According to rev-vdW-DF2, a stack of MoS2, MoS2 and WS2 (bottom to top) in AbA BaB AbA stacking (sites lettered from the bottom, anions in capitals, strained to a common lattice) (remark: not checked against measurements) has an interlayer distance between the facing atomic planes of layers 1 and 2 from the bottom of 3.047 Å and an interlayer distance between the facing atomic planes of layers 2 and 3 from the bottom of 3.052 Å.